Simulation summary

At the GGA-PBE level, HgBiO2 (P4mm, #99) (P = 8 GPa) shows a volume of 16.2 Å3/atom.
According to LDA, NaCl-type SrSe ((001) biaxial strain, ε = +3%) has a static relative permittivity of 12.7. Experiment gives unstrained SrSe (Fm-3m) a static permittivity of 8.5.
At the r²SCAN level, MoRu (P-6m2) (at 7.5 GPa) shows a relative volume change of -2.396 %.
According to GGA-PBE, ordered InSb0.6As0.4 (I-4m2, #119) ((001) biaxial strain, ε = -2.25%) has a ⟨σ∥⟩ (tension positive) of -1.427 GPa.